DFT results

Formula & Symmetry & Functional & Result \\
\hline
Sr6HfO8 & Fm-3m & HSE06 & calculated least direct gap 5.12 eV \\
caesium fluorochromate & #9 & HSE06+D3 & volume 19.2 Å³ per atom \\